DFT results

1. intermetallic NbPt$_6$In (space group No. 123): r2SCAN meta-GGA CIE L* 83, CIELAB a* 0.00, colour coordinate b* -3, chroma C* 3
2. intermetallic LaAuGa (space group No. 187): r2SCAN meta-GGA density of states at the Fermi energy 0.45 per eV per atom
3. BaLaAgSe$_2$S (space group No. 63): r2SCAN+rVV10 pressure derivative of the band gap -40.1 meV/GPa, calculated band-gap deformation potential dE_g/d ln V 1.99 eV, calculated a$_V$ (lowest direct gap) 0.78 eV, bulk modulus under hydrostatic loading 49.6 GPa
4. C$_{22}$H$_{28}$Cd$_3$N$_2$O$_{14}$P$_2$ (space group No. 2): r2SCAN+rVV10 stiffness coefficient c$_{11}$ 65.1 GPa, stiffness coefficient c$_{12}$ 38.7 GPa, stiffness coefficient c$_{13}$ 27.0 GPa, stiffness coefficient c$_{22}$ 53.3 GPa, stiffness coefficient c$_{23}$ 19.7 GPa, stiffness coefficient c$_{33}$ 38.1 GPa